With PET-MAD-S 1.6 (machine-learned potential), we obtain for L12 Cu3Pt a polycrystalline shear modulus in the Voigt-Reuss-Hill approximation of 73.16 GPa, an isotropic Young's modulus in the Voigt–Reuss–Hill (VRH) scheme of 192.3 GPa, an elastic constant C11 of 232.8 GPa, an elastic constant C12 of 142.2 GPa, an elastic constant C44 of 100.9 GPa and a νH of 0.314.
With GGA-PBE, we obtain for MnWSb2 [P-3m1] (at 6 GPa) a net magnetization of 0.57 μB/atom.
Calculations on orthorhombic vanadium tantalum germanide (VTaGe4) [No. 26] with GGA-PBEsol yield a formation energy from the elements of -0.21 eV/atom.
Calculations on a two-dimensional crystal of lithium bromide (LiBr) with GGA-PBEsol yield a conduction band minimum below the vacuum level of 1.98 eV.
Calculations on rhombohedral FeAgOTe [No. 160] with PET-OMat-S (machine-learned potential) (remark: not the ground state) yield a lowest optical phonon frequency at Γ (imaginary shown as negative) of 17.26 cm⁻¹.
With r2SCAN+rVV10, we obtain for rhombohedral ScGeSbTe4 [No. 160] (+2% biaxial strain in the (0001) plane) a unit-cell parameter a of 4.255 angstrom, a lattice parameter c of 41.11 angstrom, a crystal density of 5.793 g/cm³, a mean nearest-neighbor separation of 2.915 angstrom, a distance from antimony to the closest atom in its first coordination shell of 2.960 angstrom and a maximum first-shell bond length around antimony of 3.288 angstrom.
With GGA-PBE, we obtain for trigonal MoWSe2Te2 [No. 156] (remark: doubtful: it includes the strain energy of another functional's geometry) a formation energy from the elements of -0.31 eV/atom.
With PET-OMat-S (machine-learned potential), we obtain for orthorhombic tungsten niobium oxide (WNb3O8) [No. 47] a lowest optical phonon frequency at Γ (imaginary shown as negative) of 55.03 cm⁻¹.
Calculations on trigonal Ga3InSe3S [No. 156] (at 6 GPa) with rev-vdW-DF2 yield a reciprocal of the direction-averaged inverse hole effective mass of 0.182 m_e.
Calculations on rhombohedral magnesium zinc tin oxide (MgZnSn2O6) [No. 146] with HSE yield a calculated minimum vertical band gap of 3.642 eV.
Calculations on EuCdZnP2 [P3m1] (+3% biaxial strain in the (11-20) plane, other dimensions held) with GGA-PBEsol yield a maximum local spin moment of 6.572 μ_B, a strain energy of 16.55 meV atom⁻¹ and an average in-plane normal stress (+ tensile, − compressive) of 4.149 GPa.
With PET-OMAD-S (machine-learned potential), we obtain for monoclinic indium gallium nitride (InGaN2) [No. 8] (+1.2% biaxial strain in the (010) plane) a strain energy of 3.431 meV atom⁻¹ and an average in-plane normal stress (+ tensile, − compressive) of 3.399 GPa.
Calculations on trigonal CdMgSSe [No. 156] with GGA-PBEsol yield an electron effective mass of 0.16 m_e.
With GGA-PBEsol, we obtain for rhombohedral NbWCSi [No. 160] a cell volume per atom of 13.4 Å³/atom.
With GGA-PBEsol, we obtain for hexagonal AuCu4In3 intermetallic [No. 187] (at 5 GPa) a cell volume per atom of 16.2 Å³/atom.
With PET-MAD-S 1.6 (machine-learned potential), we obtain for delta-tantalum nitride a polycrystalline shear modulus in the Voigt-Reuss-Hill approximation of 59.06 GPa, an isotropic Young's modulus in the Voigt–Reuss–Hill (VRH) scheme of 165.9 GPa, an elastic constant C11 of 617.1 GPa, an elastic constant C12 of 128.2 GPa, an elastic constant C44 of 9.13 GPa and a νH of 0.405. When TaN (hexagonal) is measured, the Young's modulus is 590 GPa.
Calculations on trigonal Mg2AsBr [No. 156] with HSE yield a calculated bandgap of 0.28 eV.
Calculations on rhombohedral lutetium gallium aluminum oxide (LuGa2AlO6) [No. 146] (R3 order with 54% unlike pairs) with GGA-PBE yield a cell volume per atom of 10.6 Å³/atom.
Calculations on trigonal AlTlPAs [No. 156] with GGA-PBEsol yield a cell volume per atom of 24.8 Å³/atom.
Calculations on Fe3Co [R-3m] with MACE-MPA-0 (machine-learned potential) yield a formation energy from the elements of -0.01 eV/atom.
Calculations on monoclinic scandium tantalate (ScTaO4) [No. 7] with GGA-PBE yield a calculated bandgap of 3.01 eV.
Calculations on galena (PbS) [Fm-3m] (-1% biaxial strain in the (001) plane) with PET-OMat-S (machine-learned potential) yield a lowest optical phonon frequency at Γ (imaginary shown as negative) of 38.69 cm⁻¹.
Calculations on LiPb [Amm2] with GGA-PBEsol yield an electronic density of states near the Fermi level (within about 0.4 eV) of 0.378 states/eV per atom.
With DFT-LDA, we obtain for a sheet of BiSbSe3 (+2% biaxial strain in its plane) (remark: without LO-TO splitting) a highest-frequency Γ mode without LO–TO splitting of 195 cm⁻¹.
Calculations on monoclinic Zn3Cd3S5Se [No. 8] with HSE06@PBE yield a calculated bandgap of 2.31 eV.
Calculations on a sheet of MoS2 with DFT-LDA yield a calculated bandgap of 1.86 eV.
Calculations on PtPdNi2Si4 [Pm] (+2% biaxial strain in the (010) plane, other dimensions held) with DFT-LDA yield an electronic density of states near the Fermi level (within about 0.2 eV) of 0.336 states/eV per atom, a strain energy of 12.59 meV atom⁻¹ and an average in-plane normal stress (+ tensile, − compressive) of 7.632 GPa.
With GGA-PBEsol, we obtain for tetragonal calcium zirconium titanium oxide (Ca3ZrTi2O9) [No. 123] a lowest optical phonon frequency at Γ (imaginary shown as negative) of -258.4 cm⁻¹.
With RPBE, we obtain for orthorhombic Ti2W5 intermetallic [No. 69] (remark: doubtful: it includes the strain energy of another functional's geometry) a formation energy from the elements of 0.01 eV/atom.
Calculations on MgGeN2 [P3m1] (+1% biaxial strain in the (0001) plane) with r²SCAN yield a strain energy of 2.648 meV atom⁻¹ and an average in-plane normal stress (+ tensile, − compressive) of 3.218 GPa.
With r²SCAN, we obtain for rhombohedral NbVCSi [No. 160] an electronic density of states near the Fermi level (within about 0.2 eV) of 0.892 states/eV per atom and a mean Fermi velocity ⟨vF⟩ of 3.548 10⁵ m/s.
Calculations on ScVAs3I3 [Pm] (+2.4% biaxial strain in the (001) plane, other dimensions held) with PBE+D3(BJ) yield an electronic density of states near the Fermi level (within about 0.2 eV) of 0.518 states/eV per atom, a spin polarization near EF of 70.19 %, a maximum local spin moment of 2.051 μ_B, a strain energy of 6.960 meV atom⁻¹ and an average in-plane normal stress (+ tensile, − compressive) of 1.596 GPa.